| crystal | system | theory | remark | result |
|---|---|---|---|---|
| Ge–N bond breaking by OH⁻(aq) in the Ge(OH)3-NH2 cluster model of an oxidized Ge nitride surface | 1 M etchant, 3 more waters treated explicitly, associative channel | ωB97M-V/C-PCM//B3LYP-D4 | this method missed its lab check; the change with temperature is unreliable | base-10 logarithm of the per-bond Eyring rate in s⁻¹ at 80 °C and an etchant concentration of 1 mol L⁻¹ 8.1 |
| the aqueous cleavage of the Ge-H bond of GeH(SiH3)2-H (a cluster model of SiGe) by water | 3 further explicit waters, in pure water, direct path with no adduct | LC-ωPBE-D3(BJ)/SMD//B3LYP-D4 | this method missed its lab check; the change with temperature is unreliable; ωB97M-V's barriers for Ge and SiGe are far above those from measured etch rates | log10 of the reaction rate per bond in 1/s from the Eyring equation for pure water at 80 °C -16.5; log10 of the reaction rate per bond in 1/s from the Eyring equation for pure water at 160 °C -12.6 |
| silicon–hydrogen bond cleavage in SiF3-H by HF under aqueous conditions | 1 M etchant, 3 more waters treated explicitly, associative channel | r2SCAN-D4/SMD//B3LYP-D4 | this method missed its lab check; the change with temperature is unreliable | base-10 logarithm of the per-bond Eyring rate in s⁻¹ at 80 °C and an etchant concentration of 1 mol L⁻¹ 7.0 |
| aqueous cleavage of the Si-N bond of Si(OH)2-NH in the ring Si(OH)2NH(SiH2NH)2 (a cluster model of silicon nitride) by water | neat H₂O, direct path not via an adduct, 3 added explicit H₂O | ωB97M-V/C-PCM//B3LYP-D4 | this method missed its lab check; the change with temperature is unreliable; ωB97M-V's Si-N barriers are far below those from measured etch rates | log10 of the reaction rate per bond in 1/s from the Eyring equation for pure water at 80 °C -3.5; log10 of the reaction rate per bond in 1/s from the Eyring equation for pure water at 160 °C -2.1 |
| aqueous cleavage of the Si-O bond of Si(CH3)3-OSi(OH)3 (a cluster model of a silylated oxide or low-k film) by NH2OH (by its O) | extra explicit H2O: 3, etchant: 1 mol/L, pathway: direct, no adduct | ωB97M-V/C-PCM//B3LYP-D4 | this method missed its lab check; the change with temperature is unreliable; a lower path may exist | base-10 logarithm of the per-bond Eyring rate in s⁻¹ at 80 °C and an etchant concentration of 1 mol L⁻¹ -10.1 |
| the aqueous cleavage of the Ga-P bond of Ga(OH)2(H2O)-PH2 (a cluster model of GaP) by OH⁻ | 6 further explicit waters, etchant at 1 mol/L, hydrolysis | ωB97M-V/C-PCM//B3LYP-D4 | this method missed its lab check; the change with temperature is unreliable; the metal has fewer neighbors than in many solids, so may react far more easily than its film; the metal may hold too few waters; ωB97M-V's barriers on metals are below measured ones | base-10 logarithm of the per-bond Eyring rate in s⁻¹ at 80 °C and an etchant concentration of 1 mol L⁻¹ 0.4 |
| F⁻-induced Si–N bond scission in the SiCN model cluster Si(CH3)3-NHSiH3 in water | extra explicit H2O: 3, etchant: 1 mol/L, pathway: direct, no adduct | PBE0-D3(BJ)/SMD//B3LYP-D4 | this method missed its lab check; the change with temperature is unreliable; ωB97M-V's Si-N barriers are far below those from measured etch rates | base-10 logarithm of the per-bond Eyring rate in s⁻¹ at 80 °C and an etchant concentration of 1 mol L⁻¹ -4.4 |
| the aqueous cleavage of the Si-Si bond of Si(GeH3)(SiH3)(OH)-SiH3 (a cluster model of SiGe) by HF | 3 further explicit waters, etchant at 1 mol/L, associative path | r2SCAN-D4/SMD//B3LYP-D4 | this method missed its lab check; the change with temperature is unreliable | base-10 logarithm of the per-bond Eyring rate in s⁻¹ at 80 °C and an etchant concentration of 1 mol L⁻¹ -2.1 |
| Si-N bond scission by aqueous H3PO4 in SiH(OH)2-NHSiH3 (a model cluster for Si3N4) | 1 M etchant, 3 more waters treated explicitly, associative channel | ωB97M-V/C-PCM//B3LYP-D4 | this method missed its lab check; the change with temperature is unreliable; ωB97M-V's Si-N barriers are far below those from measured etch rates | base-10 logarithm of the per-bond Eyring rate in s⁻¹ at 80 °C and an etchant concentration of 1 mol L⁻¹ 3.7; base-10 logarithm of the per-bond Eyring rate in s⁻¹ at 160 °C and an etchant concentration of 1 mol L⁻¹ 3.3 |
| the aqueous cleavage of the Si-O bond of Si(OH)3-OC2H5 (a cluster model of deposited SiO2) by F⁻ | 3 further explicit waters, etchant at 1 mol/L, associative path | PBE0-D3(BJ)/SMD//B3LYP-D4 | this method missed its lab check; the change with temperature is unreliable | base-10 logarithm of the per-bond Eyring rate in s⁻¹ at 80 °C and an etchant concentration of 1 mol L⁻¹ 0.2 |
| the aqueous cleavage of the In-P bond of In(OH)2(H2O)-PH2 (a cluster model of InP) by HF | 3 further explicit waters, etchant at 1 mol/L, a path on which the metal first binds the new group | ωB97M-V/C-PCM//B3LYP-D4 | this method missed its lab check; the change with temperature is unreliable; the metal has fewer neighbors than in many solids, so may react far more easily than its film; the metal may hold too few waters; ωB97M-V's barriers on metals are below measured ones | base-10 logarithm of the per-bond Eyring rate in s⁻¹ at 80 °C and an etchant concentration of 1 mol L⁻¹ -0.8 |
| Si nitride Si-N bond cleavage by OH⁻ (Si(OH)3-NHSiF3 cluster, aqueous phase) | 1 M etchant, 3 more waters treated explicitly, associative channel | r2SCAN-D4/SMD//B3LYP-D4 | this method missed its lab check; the change with temperature is unreliable; a lower path may exist; ωB97M-V's Si-N barriers are far below those from measured etch rates | base-10 logarithm of the per-bond Eyring rate in s⁻¹ at 80 °C and an etchant concentration of 1 mol L⁻¹ 0.6 |